First-principles data

According to HSE06, CdHgZn2Se4 (P-42m, no. 111) has a ΔH_f of -0.7 eV per atom.
At the HSE06 level, La3Zn2Si (Cmmm) shows a ΔH_f of -0.5 eV per atom.
At the r2SCAN level, K2CdGeTe4 (I-4) shows a ΔH_f of -0.7 eV per atom.
According to BEEF-vdW, Ga3InNAs3 (Amm2) has a ΔH_f of 0.0 eV per atom.